First-principles data

Calculations on a surface Ru atom (bonded to 2 H and 9 Ru; level with the adsorbate-free surface's top heavy atom) beside the adsorbed product of the step SiH2Cl* → SiH2* + Cl* (earlier: SiH2Cl2 dissociates at its bond to Cl) on bare Ru(0001) (coverage 0.99 per nm²) with r2SCAN ΔSCF on r2SCAN+rVV10 geometries (remark: its lab check passed, but had no case like this; two H had left the Si atom beforehand, which the equation doesn't show; the product may have lower forms) yield a core-level Ru 3d5/2 binding energy (from the Fermi level, calibrated to one measured line) of 279.75 eV, a core-level Ru 3d5/2 binding-energy shift (relative to the substrate's own line) of -0.25 eV, an initial-state part of the Ru 3d5/2 shift (relative to the substrate's own line) of -0.19 eV and a final-state (screening) part of the Ru 3d5/2 shift (relative to the substrate's own line) of -0.06 eV.
Calculations on a surface Ru atom (bonded to H, 6 Al and 4 Ru; level with the adsorbate-free surface's top heavy atom) beside reacted SiH2 (split into SiH (on Ru) and H (on Ru)) on bare RuAl(110) (coverage 1.00 per nm²) with RPBE ΔSCF on r2SCAN+rVV10 geometries (remark: its lab check passed, but had no case like this; its calibration, in a metal, may not carry over; other products may be lower) yield a core-level Ru 3d5/2 binding energy (from the Fermi level, calibrated to one measured line) of 278.64 eV.